DFT results

[r2SCAN] TiGeSi2O8 (No. 156), under 15 GPa (remark: doubtful): directionally averaged hole effective mass (harmonic mean) = 1.752 mₑ
[TPSS] ordered Sn0.5Si0.5O2 (No. 7), biaxial ε∥ = -1%, (001) plane: strain energy = 0.994 meV/atom, average in-plane normal stress (+ tensile, − compressive) = -0.751 GPa
[CHGNet 0.3.0 (machine-learned potential)] BaMnO2S (P4/mmm): minimum optical phonon frequency ω_min at the Γ point (imaginary modes negative) = -91.70 cm⁻¹
[PBE] ordered CsCl0.25Br0.75 (No. 65), biaxial ε∥ = -1%, (001) plane: average electron effective mass = 0.33 mₑ